Calculated properties

Cl-covered monoclinic HfO2(-111), 9.2 Cl atoms/nm², reaction Hf(CH3COO)3* + Cl* + CH3COOH(g) → Hf(CH3COO)4* + HCl(g) at a top Hf atom (originally bonded to 4 O and 3 Cl), cell area 1.31 nm² by rev-vdW-DF2//r²SCAN+rVV10 (remark: not checked against measurements; includes the strain of a crowded layer; may include a rearrangement of the surface) → reaction energy of the ligand's uptake -0.23 eV
five-coordinate site of ScF3(100), reaction Sc* + THF(g) → Sc(THF)* at a top Sc atom (originally bonded to 5 F), cell area 1.62 nm² by RPBE//r²SCAN+rVV10 (remark: not checked against measurements; includes a rearrangement of the surface) → reaction energy of the ligand's uptake -0.82 eV
β-ZrF4(100) with one additional formula unit of ZrF4, reaction Zr(OCH3)3* + F* + CH3OH(g) → Zr(OCH3)4* + HF(g) at the added Zr atom (originally bonded to 6 F), cell area 1.54 nm² by ωB97M-V//r²SCAN+rVV10 (remark: not checked against measurements) → reaction energy of the ligand's uptake 0.26 eV
clean (-111) facet of m-ZrO2, reaction Zr(SCH3)* + CH3SH(g) → Zr(SCH3)2* + H* (on O) at a top Zr atom (originally bonded to 6 O), cell area 1.33 nm² by HSE06-D3(BJ)//r²SCAN+rVV10 (remark: not checked against measurements; a state may be metastable) → reaction energy of the ligand's uptake -1.49 eV